Calculated properties

* Al1 Cl1 O1, atomically thin sheet: r2SCAN theoretical band gap 6.9 eV
* C1 Gd2 N2 O2 in P-3m1, -1.6% (0001) biaxial strain: r2SCAN theoretical band gap 4.0 eV
* Al6 Ca1 Eu2 Ge6 in P-31m, -3% (0001) biaxial strain: r2SCAN theoretical band gap 0.0 eV
* Ca1 Ga1 Sn1 in P63/mmc: LDA theoretical band gap 0.0 eV